As substituting for Si at the Σ5 (210)[001] symmetric tilt grain boundary in diamond-cubic Si, charge +1, one solute atom per 0.99 nm² / PBEsol (remark: not checked against measurements; no finite-size charge correction) / segregation energy at the most stable site, relative to a substitutional site in bulk Si (negative = favorable segregation) -0.12 eV